Computed values

Q: What does optB88-vdW//r²SCAN+rVV10 give for the reaction C2H5S* + H2 → C2H6S + H* at a full inhibitor layer of diethyl sulfide (bound by Et2S → C2H5S* + C2H5*; 2.6 per nm²) on bare Mo(110) (1.54 nm² cell) (remark: r2SCAN+rVV10 missed its lab check on layers' densities and losses; the reference surface relaxed to a lower form)?
A: The reaction energy (from the separated reactants to the adsorbed products) is 0.38 eV, the reaction energy (from the separated reactants to the separated products) is 1.83 eV and the desorption energy of the gaseous product is 1.45 eV.

Q: What does RPBE//rev-vdW-DF2 give for decomposition of adsorbed CH$_{2}$C(O)CHC(C)O to adsorbed CH$_{2}$C(O)CHCO and adsorbed atomic carbon on the Ru(0001) surface (remark: not checked against measurements)?
A: The reaction energy (each species adsorbed separately) is -0.49 eV.